Within HSE, Cd3AsClI2 (space group Pm) is found to have a formation energy per atom of -0.69 eV atom⁻¹.